formula	symmetry	case	theory	remark	shortest Mn–O separation, defect charge +3 [Å]	Mn dopant offset from the lattice site at q = +3 [Å]	shortest Mn–O separation, defect charge +1 [Å]	Mn dopant offset from the lattice site at q = +1 [Å]	shortest Mn–O separation, defect charge 0 [Å]	Mn dopant offset from the lattice site at q = 0 [Å]
orthorhombic ZrO2	Pca21, orthorhombic	Mn dopant on a Zr site	DD-RSH-CAM	this charge state isn't settled	1.84	0.52	1.87	0.43	1.86	0.32